Calculated properties

A surface Ru atom (bonded to 9 Ru, and to F of the adsorbate; 1.2 Å below the adsorbate-free surface's top heavy atom) beside intact adsorbed BF3 on Ru(0001), with a quarter layer of O in hcp hollows (2×2) (coverage 0.99 per nm²) was studied in RPBE ΔSCF on r²SCAN+rVV10 geometries (remark: its lab check passed, but had no case like this), where its core-level Ru 3d5/2 binding energy (from the Fermi level, calibrated to one measured line) equals 279.68 eV and its core-level Ru 3d5/2 binding-energy shift (relative to the substrate's own line) equals -0.32 eV.